## Sr2LuBiO6 (P21/c)
HSE06 results
calculated band gap: 3.6 eV

## Cu$_2$ZnSnS$_4$ (CZTS) (Pc)
HSE06 results
calculated band gap: 1.4 eV

## CdK$_4$P$_2$ (R$\bar{3}$m)
HSE06 results
calculated band gap: 1.4 eV

## VCu$_3$Ba$_2$S$_6$ (C2/c)
r2SCAN+rVV10 results
calculated band gap: 0.8 eV

## ScCuBa$_2$O$_4$ (P4/mmm)
HSE06 results
calculated band gap: 3.5 eV

## BeCu$_2$GeTe$_4$ (I$\bar{4}$)
HSE06 results
calculated band gap: 0.7 eV

## TeSeBr (P$\bar{1}$)
HSE06 results
calculated band gap: 0.2 eV

## CuSrBaSi (R3m)
r2SCAN+rVV10 results
calculated band gap: 0.0 eV

## Ca$_2$BN (C2/m)
HSE06 results
calculated band gap: 0.0 eV

## MoCa$_3$O$_6$ (P2$_1$/c)
DD-r2SCANH with spin-orbit coupling results
calculated band gap: 4.6 eV

## GePN$_3$ (Cc)
r2SCAN results
calculated band gap: 4.4 eV

## InPrBa$_2$Te$_5$ (Cmc2$_1$)
HSE06 results
remark: 4f levels left out
calculated band gap: 1.3 eV